First-principles data

| Formula | Space group | Method | Computed band-gap energy [eV] |
|---|---|---|---|
| N2H8CrO4 | C2/m | DFT-HSE06 | 4.36 |